Formula & Symmetry & Theory & Remark & Calculated binding energy of the exciton associated with the optical gap [eV] \\
\hline
KB5C & Pnma & the Wannier-Mott model (on r²SCAN's masses and permittivity) & by the Wannier-Mott model & 0.07 \\
Cs$_{4}$Te$_{2}$Se$_{3}$S & P1 & the Wannier-Mott model (on r²SCAN's masses and permittivity) & by the Wannier-Mott model & 0.30 \\
TlBa$_{2}$NbO$_{6}$ & I4/m & the Wannier-Mott model (on r²SCAN's masses and permittivity) & by the Wannier-Mott model & 0.15 \\
HgInAlS$_{4}$ & I$\bar{4}$ & the Wannier-Mott model (on r²SCAN's masses and permittivity) & by the Wannier-Mott model & 0.07 \\
LiTlMg$_{2}$Te$_{3}$ & P3m1 & the Wannier-Mott model (on r²SCAN's masses and permittivity) & - & 0.06 \\
Ba$_{2}$ZnTeO$_{6}$ & Fm$\bar{3}$m & the Wannier-Mott model (on r²SCAN's masses and permittivity) & by the Wannier-Mott model & 0.15 \\